| compound | space group | system | method | remark | result |
|---|---|---|---|---|---|
| Cu(111) with an adatom | - | reaction Cu* + CH3COOH(g) → Cu(CH3COO)(g) + 0.5 H2(g) at the added Cu atom (originally bonded to 3 Cu), 1.37 nm² cell | rev-vdW-DF2//r2SCAN+rVV10 | not checked against measurements | overall reaction energy per atom removed 1.99 eV |
| amorphous indium-zinc oxide (1:5 In:Zn) | - | In atom (neighbours O at 2.13, 2.15, 2.18, 2.18, 2.22 and 2.24 Å; nearest metal Zn at 2.97 Å; 2.58 Å from the defect) at interstitial H (charge 0; as H on metal; nearest metals Zn at 1.7 Å, Zn at 2.2 Å, Zn at 2.6 Å, In at 2.6 Å and Zn at 2.6 Å) | DFT (r2SCAN) | a learned potential made the glass; this method's Ga and In couplings were 30 to 70% too small in two measured radicals; the isotropic part lacks core polarization; this form is never the stable one in HSE06 | isotropic ¹¹⁵In HFCC -59.8 MHz; ¹¹⁵In hyperfine interaction along the principal axis of weakest coupling -57.6 MHz; ¹¹⁵In HFCC (intermediate-magnitude principal component) -59.8 MHz; largest-magnitude principal value of the ¹¹⁵In hyperfine tensor -62.1 MHz |
| H interstitial in amorphous In-Ga-Zn-O (In:Ga:Zn = 5:1:6) | - | 162-atom supercell, sample 3, EF at the CBM, referenced to ½H₂ | HISS | a learned potential made the glass; not checked against measurements | defect formation energy at the lowest-energy site, q = +1 -1.01 eV; formation energy of the charge -1 defect at its most stable site, with only hydrides counted in the -1 state 0.60 eV |
| β-Si₃N₄ | - | arsenic at the nitrogen position (As_N), charge +1, spin 1/2, on the N site with 3 Si at a mean 1.73 Å, about C3h symmetry, nucleus: Si with 4 N at 1.72 to 1.74 Å, 3.98 Å from the atom with the most spin, mean of 6 alike | DD-PBE0 on HSE06 geometries | this charge is never the stable one | N↑ − N↓ in the atom's Voronoi cell 0.000 electrons |
| gas-phase dissociation SnMe3(NH2) → SnMe3 + NH2 | - | - | PBE0-D3(BJ)//ωB97X-D3(BJ) | not checked against measurements | BDE(0 K) 3.18 eV |
| low-density amorphous InGaZnO₄ (4.75 g/cm³) | - | O atom (neighbours Ga at 1.84 Å (which has 4 O), In at 2.09 Å (4 O), In at 2.14 Å (5 O); 2.75 Å from the defect) at an O vacancy (charge +2; the missing O was bonded to 2 In and 1 Ga; nearest metals In at 2.1 Å, In at 2.3 Å, Ga at 2.7 Å, Ga at 3.3 Å and Ga at 3.9 Å) | LAK ΔSCF on r2SCAN geometries | not checked against measurements; a learned potential made the glass; without the cell's charged background, about 0.2 eV higher per unit of positive charge | O 1s chemical shift in binding energy, referenced to the average of all O sites in the defect-free film 0.19 eV |
| HfO₂ (monoclinic, (001) orientation) between TiN(111) electrode layers | - | O atom (bonded to 2 Hf at 2.11 to 2.36 Å and 3 Ti at 2.12 to 2.38 Å; 1.4 Å outside the electrode's outer plane) in a stack | PBEsol ΔSCF on r2SCAN geometries | atoms' shifts narrowly missed their lab check; one small model of the interface; the oxide's binding energies are probably too high | O 1s core-level binding energy referenced to EF and calibrated against one experimental peak 531.72 eV |
| amorphous indium gallium zinc oxide with an atomic ratio of In:Ga:Zn = 4:1:1 | - | Ga atom (bonded to 5 O; 3.75 Å from the defect) at interstitial H (charge -1; as a hydroxyl; nearest metals Zn at 2.3 Å, In at 2.5 Å, In at 2.6 Å, In at 2.6 Å and In at 2.8 Å) | HSE06 on r2SCAN geometries | such values missed their lab check; a learned potential made the glass; it may ionize in a larger cell; metals trap two of the electrons, and in HSE06 such forms are almost never as stable as charge +1 | nuclear quadrupole coupling constant C_Q of ⁷¹Ga -21.3 MHz |
| heavily Nb-doped ZnO (P6₃mc) at a doping level of 8.8×10²⁰ cm⁻³ (2.08% of Zn replaced) | - | periodic array of neutral dopants, at the undoped r2SCAN lattice, site symmetry m, no spin-orbit coupling | LAK on r2SCAN geometries | not checked against measurements; another form is close in energy, and other methods may prefer it | scattering potential of the dopant for conduction electrons (product of cell volume and r.m.s. matrix element, wave vector change 0.60 Å⁻¹, 1.05 eV from the band edge) 21 eV Å³ |
| dehydrated amorphous SiO₂ surface exposing strained silicon atoms and bearing 1.4 free OH groups per square nanometer | - | O atom (bonded to H and C; donating an H bond to O) of intact adsorbed acetic acid, adsorbed at a surface density of 0.69 × 10¹⁴ per cm² | r2SCAN on r2SCAN+rVV10 geometries | one small patch, and a learned potential made the glass; the surface is metastable, as it has a lower form; at best metastable, as a reacted form is lower | Bader effective charge of oxygen in the ground state -1.23 e; final-state Bader charge of O, including the core-hole charge -0.71 e; ΔN_Bader of the adsorbate (core-hole state minus ground state, overestimates charge transfer) 0.16 |
| clean Mo(110) surface | - | reaction MoCp2H2 → MoH(C5H5)2* + H* (MoCp2H2 = bis(cyclopentadienyl)dihydridomolybdenum) at a full inhibitor layer of butanethiol (bound by BuSH → C4H9S* + ½ H2; 5.9 per nm²), in-plane cell area 1.54 nm², pressure of the gas 10 Pa | transition-state theory on optB88-vdW//r2SCAN+rVV10 | not checked against measurements; from a constrained structure, not a true saddle; the inhibitors move aside, over an unknown barrier; the top may be a constrained point on the way into the layer; with estimated vibrations | activation energy for reaction out of the adsorbed state from the Arrhenius equation at 250 °C 3.95 eV; log10 of the rate constant from the adsorbed state in s⁻¹ at 250 °C -26.0; log10 γ (γ = reaction probability per collision) at 250 °C -39.0 |
| substrate-free film with 6 layers of cations cut parallel to (100) from a theta-phase Al₂O₃ crystal (C2/m) | - | hkl for a 11.8 × 2.9 × 5.6 Å cell, 2×1 in-plane cell, +2 NH₃ per face per 33 Å² | one-shot HSE06 on r2SCAN+rVV10 orbitals and geometries | this method missed its lab check; some molecules are loosely bound and turn easily; sensitive to the arrangement of H; the k-mesh can miss a band edge | ionization energy (IE) from the bulk VBM to the mean vacuum level of the two faces 5.81 eV |
| non-crystalline TiO₂ with 4.1 surface OH groups per square nanometer | - | reaction MoCl5 → MoCl4* + Cl* at a full inhibitor layer of butanethiol (bound by BuSH + OH* → C4H9S* + H2O; 2.7 per nm²), in-plane cell area 1.46 nm², pressure of the gas 10 Pa | transition-state theory on r2SCAN+rVV10 | not checked against measurements; from a constrained structure, not a true saddle; one patch of a glass that a learned potential made; the product can fall back, so it assumes a further step that takes 1 s; with estimated vibrations | common logarithm of the net per-site reaction rate in s⁻¹ at 250 °C, competition from other reactions ignored -6.1; common logarithm of the net per-site reaction rate in s⁻¹ at 400 °C, competition from other reactions ignored -7.5; common logarithm of the net per-site reaction rate in s⁻¹ at 550 °C, competition from other reactions ignored -8.7 |
| gas-phase dissociation Si(NH2)(OMe) → Si(NH2) + OCH3 | - | - | PBE0-D3(BJ)//ωB97X-D3(BJ) | not checked against measurements | BDE(0 K) 4.35 eV |
| added Mo atom in a-Ta₂N | - | optimized from starting points in the largest free-volume pockets, avg. over sites | DFT (r2SCAN) | a learned potential made the glass | Bader charge of Mo at its equilibrium site 0.10 e; Bader volume of Mo at its equilibrium site 16.1 Å^3; m_Mo at the local minimum 0.0 μ_B; d_min(Mo–X) at rest, X = any neighbouring atom 2.13 Å |
| diamond cubic Si | Fd-3m | Ga on Si's site next to Ga on Si's site, charge -1, spin 1/2, about D3d symmetry, nucleus: Si with 4 Si at 2.34 to 2.36 Å, 3.88 Å from the atom with the most spin, mean of 12 alike | hybrid DFT (HSE06) | - | N↑ − N↓ in the atom's Voronoi cell 0.000 electrons |
| BN | F-43m | interstitial H, charge +1, Cs symmetry, local vibrational mode: the highest of 2, mainly a stretch of N-H | DFT (r2SCAN) | rough, as the stretch pulls hard on its neighbours | harmonic vibrational wavenumber 3520 cm⁻¹; harmonic frequency with the defect's H replaced by D 2563 cm⁻¹; harmonic LVM frequency for ¹⁵N instead of ¹⁴N at one nitrogen located 1.00 Å from the defect hydrogen 3514 cm⁻¹ |
| monoclinic HfO₂ | - | iron at the hafnium position (Fe_Hf), charge -1, spin 5/2, about C1 symmetry, nucleus: O with 1 Fe at 1.97 Å and 2 Hf at 2.05 to 2.11 Å, 1.97 Å from the atom with the most spin | hybrid DFT (HSE06) | - | ¹⁷O A_iso -13.5 MHz; A_dip(¹⁷O) (A∥ = A_iso + 2A_dip) -2.46 MHz; ¹⁷O quadrupolar coupling constant CQ -2.18 MHz; EFG asymmetry (Vxx − Vyy)/Vzz 0.35; N↑ − N↓ in the atom's Voronoi cell 0.138 electrons; site-projected net spin of s character (PAW sphere) 0.008 electrons |
| amorphous indium gallium zinc oxide with an atomic ratio of In:Ga:Zn = 5:1:3 | - | O atom (bonded to 1 In and 2 Ga; 2.58 Å from the defect) at interstitial H (charge +1; as a hydroxyl; nearest metals Zn at 2.3 Å, In at 2.6 Å, In at 2.7 Å, In at 2.7 Å and Zn at 3.0 Å) | HSE06 on r2SCAN geometries | such values missed their lab check; a learned potential made the glass | oxygen-17 quadrupolar coupling C_Q 5.60 MHz |
| vitreous Si₂N₂O | - | one H2O molecule, at one supercell's bottleneck, ringed by 7 Si, 6 N and 1 O atoms and centred 0.96 Å from the nearest atom of the empty host, with a closest H–O contact of 1.38 Å | r2SCAN+rVV10 | a learned potential made the glass; for the intact gas, which may also react with the glass | site-to-site jump distance across the barrier 1.9 Å; maximum net displacement of a glass atom in the jump over the barrier 0.4 Å; energy barrier for that single jump from its higher-energy side at coarser settings 0.29 eV; saddle-point energy of that single hop relative to its lower-energy endpoint (lower-precision settings) 0.74 eV |
| amorphous indium gallium zinc oxide with an atomic ratio of In:Ga:Zn = 1:4:1 | - | O atom (bonded to 2 Ga and 2 Zn; 2.44 Å from the defect) at an O vacancy holding one H (charge -1; as H on metal; the missing O was bonded to 3 Ga; nearest metals Ga at 1.8 Å, Ga at 2.0 Å, Ga at 2.3 Å, In at 2.8 Å and Ga at 2.9 Å) | DFT (r2SCAN) | not checked against measurements; a learned potential made the glass; metals trap two of the electrons, and in HSE06 such forms are almost never as stable as charge +1; includes a lasting rearrangement of the glass; without the cell's charged background, about 0.2 eV higher per unit of positive charge; with the core hole its sign may differ | initial-state ΔBE(O 1s) vs. the O mean in the defect-free film 0.64 eV; initial-state ΔBE(O 1s) vs. the same atom without the defect 0.01 eV |
| AlN(0001) surface terminated by NH₂ on three quarters of the top Al and by NH₃ on the remaining quarter | - | reaction N-H* + MoO2Br2 → N-MoO2Br* + HBr, simulation cell cross-section 1.00 nm² | r2SCAN+rVV10 | the polar slab has an unscreened field | Mo-N distance of the bond formed in the reaction, in the product geometry 1.89 Å |
| *CH₃CH → *CH₂CH + *H on Al₃Ti(110) (Al-terminated) | - | - | harmonic transition-state theory on rev-vdW-DF2 | this method missed its lab check on barriers | log10 of the forward rate constant in s⁻¹ at 200 °C 2.3; log10 of the forward rate constant in s⁻¹ at 300 °C 4.1; log10 of the forward rate constant in s⁻¹ at 400 °C 5.3; log10(k_rev/s⁻¹) at 300 °C, per site at unit coverages 7.2 |
| 4H-SiC | P63mc | P on Si's site next to interstitial O, 4H polytype, charge 0, spin 1/2, on the hexagonal site of Si, about Cs symmetry, nucleus: Si with 4 C at 1.88 to 1.90 Å, 2.71 Å from the atom with the most spin, mean of 2 alike | PBEsol on HSE06 geometries | this charge is never the stable one; the isotropic part lacks core polarization | A_iso(²⁹Si) -32.9 MHz; axial spin-dipolar term b of the ²⁹Si A-tensor (A∥ = a_iso + 2b) -0.94 MHz |